ωB97X-D3(BJ) run on gaseous MgCl(OiPr), name: chloro(isopropoxo)magnesium finished: zero-point energy = 2.712 eV